First-principles data

Crystal; Symmetry; Case; Functional; Remark; ⁴⁵Sc isotropic hfc constant [MHz]; Axial ⁴⁵Sc HFC parameter b (A∥ = A_iso + 2b) [MHz]
o-hafnium(IV) oxide; Pca2_1, #29; complex of an aluminum-on-hafnium substitution and a scandium-on-hafnium substitution, charge -1, spin 1/2, about C1 symmetry, nucleus: Sc with 7 O at 2.04 to 2.57 Å, part of the defect, 2.57 Å from the atom with the most spin; PBEsol on HSE06 geometries; "transition-metal guests' couplings missed their lab check; this charge is never the stable one; the electron may be partly the host's own"; -4.65; 1.11